DFT results

a fit to the RPA's screening (on r2SCAN's bands) predicts that Al$_{4}$S$_{3}$Se [P6$_{3}$/mmc] has a screening wave vector of 1.19 Å⁻¹.

r2SCAN predicts that Ag$_{3}$SeTaTe$_{3}$ [R3m] has an E$_{form}$ of -0.33 eV per atom.

r2SCAN+rVV10 gives MoO$_{3}$Rb [Pm-3m] a total magnetic moment per atom of 0.00 μB per atom.

HSE06+D3 predicts that Al$_{2}$As$_{2}$CsGaTe$_{2}$ [I-4m2] has a total magnetic moment per atom of 0.00 μB per atom.